Computed values

[r²SCAN ΔSCF on r²SCAN+rVV10 geometries] a-SiO2 (4.1 OH/nm²), C atom (in a molecule with no bond to the surface; bonded to 2 H, C and Ga; one of 3 alike) of intact adsorbed GaEt3, 0.69 nm⁻² coverage (remark: its lab check passed, but had no case like this; one small patch, and a learned potential made the glass; the surface is metastable, as it has a lower form): C 1s binding energy (referenced to the vacuum level of the adsorbate-free surface, calibrated to one measured line) = 288.19 eV